DFT results

compound; system; theory; magnetic moment summed over the atomic spheres of the CuCl at 125.63 fs [Bohr magnetons]; magnetic moment summed over the atomic spheres of the CuCl at 147.58 fs [Bohr magnetons]; magnetic moment summed over the atomic spheres of the CuCl at 176.81 fs [Bohr magnetons]; magnetic moment summed over the atomic spheres of the CuCl at 203.26 fs [Bohr magnetons]; magnetic moment summed over the atomic spheres of the CuCl at 243.45 fs [Bohr magnetons]; magnetic moment summed over the atomic spheres of the CuCl at 292.35 fs [Bohr magnetons]
initially bare Cu(111), then modified (added Cl: 6.1 per nm²); recoil ejection of CuCl from the surface, kick along the outward normal to the group CuCl as a whole with ligands that it shared with its neighbours, which has 9 Cu-Cu and 2 Cl-Cu bonds to the surface and whose Cu lies 1.86 Å below the highest atom, 0.66 nm² cell at 0 K, one trajectory after a recoil of 6.766 eV; r2SCAN molecular dynamics; 0.00; 0.00; 0.00; 0.00; 0.00; 0.00